[r²SCAN molecular dynamics] bare Cu2O(111) slab, recoil ejection of O from the surface, single trajectory, O bonded to 4 Cu atoms of the slab and 1.14 Å lower than the highest atom, given 7.456 eV of kinetic energy along the outward normal, 1.24 nm² supercell, T = 0 K: kinetic energy of O along the surface normal at t = 65.62 fs = 0.55 eV, kinetic energy of O along the surface normal at t = 86.62 fs = 0.42 eV
[r²SCAN molecular dynamics] fluorinated bixbyite Y2O3(111) bearing 3.1 F per nm² in bridging sites, recoil ejection of O from the surface, single trajectory, O bonded to 4 Y atoms of the slab and 1.78 Å lower than the highest atom, given 12.23 eV of kinetic energy along the outward normal, 1.94 nm² supercell, T = 0 K: kinetic energy of O along the surface normal at t = 40.02 fs = 2.92 eV, kinetic energy of O along the surface normal at t = 49.1 fs = 2.35 eV, kinetic energy of O along the surface normal at t = 59.05 fs = 1.94 eV, kinetic energy of O along the surface normal at t = 69.78 fs = 1.67 eV